Calculated properties

monoclinic RuNi2Sr6O12 [C2/m]
functional: HSE06
theoretical VBM–CBM gap: 0.00 eV

rhombohedral TaAlBa2S6 [R-3m]
functional: r²SCAN
theoretical VBM–CBM gap: 0.74 eV

monoclinic MgTlKBr4 [P21/m]
functional: HSE06
theoretical VBM–CBM gap: 4.98 eV

triclinic C12H14MoO3Si [P-1]
functional: HSE06
theoretical VBM–CBM gap: 3.73 eV